Computed values

At the LAK level, TaRu<sub>2</sub>Al (P4/mmm) shows an electronic DOS in a window of about ±0.2 eV centered on the Fermi energy of 0.188 states/eV per atom and an average Fermi velocity of 4.826 10⁵ m/s.
At the GW (G0W0 from PBEsol) level, Ruddlesden-Popper strontium orthotitanate (I4/mmm) shows a calculated smallest valence-to-conduction band gap at the same k-point of 4.127 eV.
At the MACE-MPA-0 (machine-learned potential) level, Mg<sub>4</sub>SnSiO<sub>8</sub> (F-43m) ((001)-plane biaxial strain: -1.5%) shows a V/N of 11 Å³/atom.
According to MACE-MPA-0+D3(BJ) (machine-learned potential), Al<sub>4</sub>PAsSb<sub>2</sub> (Cm) ((100)-plane biaxial strain: +2%) (remark: without LO-TO splitting) has a highest optical phonon frequency at Γ of 401 1/cm.